Computed values

According to DFT (LDA), WCoSi (space group F-43m) has a ΔEf of -0.2 eV/atom. At the DFT (LDA) level, Sn4Si3 (space group R3m, No. 160) (remark: doubtful: it includes the strain energy of another functional's geometry) shows a ΔEf of 0.2 eV/atom. At the PET-MAD-S 1.6 (machine-learned potential) level, AuZn5Ga4 (space group R-3m, No. 166) shows a ΔEf of 0.0 eV/atom. At the DFT-r2SCAN level, V2CSn (space group Ama2, No. 40) shows a ΔEf of 0.5 eV/atom. According to SevenNet-0 (machine-learned potential), K2CuAgHf2O6 (space group Amm2, No. 38) has a ΔEf of -2.1 eV/atom. According to DFT-HSE06, SrAu3Ge (space group P4/nmm) has a ΔEf of -0.5 eV/atom. At the SevenNet-0+D3(BJ) (machine-learned potential) level, C42F28 (space group P-1, No. 2) (remark: doubtful: it relaxed to a cell whose proportions differ from the given one's by over 8%) shows a ΔEf of -0.6 eV/atom. At the BLYP level, ordered Nb2In0.5Ga0.5C (space group P-6m2, No. 187) (remark: doubtful: it includes the strain energy of another functional's geometry) shows a ΔEf of -0.5 eV/atom. At the optB86b-vdW level, CrFe2Rh (space group I-4m2, No. 119) (remark: doubtful: it includes the strain energy of another functional's geometry) shows a ΔEf of 0.0 eV/atom. At the r2SCAN+D3(BJ) level, Cu2TeI6 (space group R-3, No. 148) shows a ΔEf of -0.4 eV/atom. At the DFT-r2SCAN level, CsRbPdH4 (space group I-4m2, No. 119) shows a ΔEf of -0.3 eV/atom. According to optPBE-vdW, Ni8CuAu3 (space group P-6m2) has a ΔEf of 0.2 eV/atom. At the DFT-HSE06 level, BaGe3O4 (space group P-62c) (remark: doubtful: it includes the strain energy of another functional's geometry) shows a ΔEf of -1.7 eV/atom. According to DFT-r2SCAN, Ga4N3P (space group Amm2) has a ΔEf of -0.4 eV/atom. At the SevenNet-l3i5 (machine-learned potential) level, MoVPt2Se8 (space group P2/m, No. 10) (remark: doubtful: it includes the strain energy of another functional's geometry) shows a ΔEf of -0.4 eV/atom. At the DFT-HSE06 level, RuW3Ni2Ag2Al8 (space group Fmmm) shows a ΔEf of -0.2 eV/atom. According to DFT-HSE06, In2Al5P3Sb4 (space group R3m, No. 160) (remark: doubtful: it includes the strain energy of another functional's geometry) has a ΔEf of -0.3 eV/atom. According to DFT-r2SCAN, ordered AgInTe1.5Se0.5 (space group Pc, No. 7) has a ΔEf of -0.4 eV/atom. According to vdW-DF2, BaS6 (space group C2/c, No. 15) (remark: doubtful: it includes the strain energy of another functional's geometry) has a ΔEf of -0.8 eV/atom. According to MACE-MPA-0 (machine-learned potential), CoAgRu6 (space group P2/m) has a ΔEf of 0.3 eV/atom. At the DFT-HSE06 level, Mg2Zn3S2Te3 (space group R3m) shows a ΔEf of -0.9 eV/atom. At the SCAN+rVV10 level, AlSe (space group Fm-3m) shows a ΔEf of -0.4 eV/atom. At the DFT-PBEsol level, Li2CdSiS2Te2 (space group C2, No. 5) shows a ΔEf of -0.7 eV/atom. At the DFT-HSE06 level, V5ReRu4 (space group P4/mmm, No. 123) shows a ΔEf of -0.4 eV/atom.